Computed values

r2SCAN + SOC gives monoclinic TlBe₂F₅ (C2/c) a spin splitting of the valence band of 0.00 meV, a k-linear spin-splitting coefficient of the valence band of 0.00 eV Å, a spin splitting ΔCB of 0.00 meV and a k-linear conduction-band spin-splitting coefficient of 0.00 eV Å. DFT-HSE06 gives monoclinic Rb₂NpO₂F₄ (C2/m) a computed Eg of 4.2 eV. DFT-r2SCAN gives tetragonal TiTa₂Fe₃ (P4/mmm) (remark: metallic, and in good metals electrons carry most of the heat) a bulk modulus divided by modulus of rigidity of 2.03, a longitudinal sound velocity of 5.11 km/s, a transverse acoustic velocity of 2.79 km/s, a mean sound speed of 3.11 km/s, a θD of 384 K and a minimum lattice thermal conductivity of 1.0 W m-1 K-1. r2SCAN+U predicts that triclinic Ba₂PuO₅(OH) (P1) has a maximum integrated spin magnetization within an atomic sphere of 1.13 Bohr magnetons. DFT-r2SCAN gives Sr2SnS3F2 (Pnma) a ⟨q_Bader⟩(Sr) of 1.66 e, a ⟨q_Bader⟩(Sn) of 1.60 e, a ⟨q_Bader⟩(S) of -1.06 e and a ⟨q_Bader⟩(F) of -0.86 e. DFT-r2SCAN gives tetragonal BaAuIn₃ (I4mm) a DOS at EF with SOC of 0.39 per eV per atom. r2SCAN + SOC predicts that beta-ZnP₂ has a spin splitting of the valence band of 0.00 meV, a k-linear spin-splitting coefficient of the valence band of 0.00 eV Å, a spin splitting ΔCB of 0.00 meV and a k-linear conduction-band spin-splitting coefficient of 0.00 eV Å. DFT-r2SCAN gives hexagonal YPdSb (P6₃mc) a volume of 23 A^3/atom.